Calculated properties

PBEsol predicts that Y2ScAlGa4N8 in C2/m has an average bond length from Sc to its 6 closest atoms of 2.248 angstrom and an average bond length from Al to its 6 closest atoms of 2.113 angstrom.
PBE gives Y9ScIn2N12 in C2/m an average bond length from Sc to its 6 closest atoms of 2.339 angstrom and an average bond length from In to its 6 closest atoms of 2.420 angstrom.
PBEsol predicts that ScInGa2Al4O12 in P1 has an average bond length from Sc to its 6 closest atoms of 2.099 angstrom.
PBE predicts that YSc5N6 in C2/m has an average bond length from Sc to its 6 closest atoms of 2.280 angstrom.
r2SCAN predicts that Sc2In3AlN6 in P2/m has an average bond length from Sc to its 6 closest atoms of 2.310 angstrom and an average bond length from In to its 6 closest atoms of 2.267 angstrom.
PBE predicts that YSc4AlN6 in Cm has an average bond length from Sc to its 6 closest atoms of 2.264 angstrom and an average bond length from Al to its 6 closest atoms of 2.214 angstrom.
PBE gives Y2Sc2AlIn3N8 in P2 an average bond length from Sc to its 6 closest atoms of 2.287 angstrom and an average bond length from Al to its 6 closest atoms of 2.217 angstrom.
r2SCAN predicts that Sc5AlN6 in P2/m has an average bond length from Sc to its 6 closest atoms of 2.235 angstrom.
PBE predicts that Y4ScInN6 in Cm has an average bond length from Sc to its 6 closest atoms of 2.344 angstrom and an average bond length from Y to its 6 closest atoms of 2.417 angstrom.
PBEsol predicts that YSc4N5 in C2/m has an average bond length from Sc to its 6 closest atoms of 2.263 angstrom.
PBEsol gives In2ScSbSe3Te3 in Imm2 an average bond length from Sc to its 6 closest atoms of 2.850 angstrom.
PBE gives ScGa2Al3N6 in C2/m an average bond length from Sc to its 6 closest atoms of 2.192 angstrom and an average bond length from Ga to its 6 closest atoms of 2.141 angstrom.
r2SCAN gives YSc3Al2N6 in Pm an average bond length from Sc to its 6 closest atoms of 2.270 angstrom and an average bond length from Al to its 6 closest atoms of 2.247 angstrom.
PBE predicts that YScGeSiO7 in P1 has an average bond length from Sc to its 6 closest atoms of 2.139 angstrom.
PBE predicts that Y3Sc2InN6 in Cm has an average bond length from Sc to its 6 closest atoms of 2.339 angstrom and an average bond length from Y to its 6 closest atoms of 2.393 angstrom.
PBEsol gives Y2ScGaAlN5 in Cm an average bond length from Sc to its 6 closest atoms of 2.287 angstrom and an average bond length from Ga to its 6 closest atoms of 2.293 angstrom.